r²SCAN gives Sn₃Pd₄ScBa₂ (P4̄m2) a V/N of 24 A^3/atom.

r²SCAN+U predicts that Ni5P6TeO24 (R3) has an energy offset ΔE to the next same-spin valence band of 0.05 eV.

r²SCAN gives SrLaMgNbO6 (I-4) a mean Bader charge on strontium atoms of 1.62 e, a mean Bader charge on lanthanum atoms of 2.16 e, a mean Bader charge on magnesium atoms of 1.76 e, a mean Bader charge on niobium atoms of 2.83 e and a mean Bader charge on oxygen atoms of -1.40 e.

r²SCAN gives Ba2AgAu2 (P4/mbm) a barium 5d density of states at the Fermi energy per eV per barium atom of 0.74, a silver 4d density of states at the Fermi energy per eV per silver atom of 0.019 and a gold 5d density of states at the Fermi energy per eV per gold atom of 0.031.